Simulation summary

PrSr$_{2}$SbO$_{6}$ in P2$_{1}$/c
functional: r2SCAN meta-GGA
C$_{11}$: 207 GPa
C$_{12}$: 116 GPa
C$_{13}$: 78.5 GPa
C$_{22}$: 220 GPa
C$_{23}$: 73.7 GPa
C$_{33}$: 243 GPa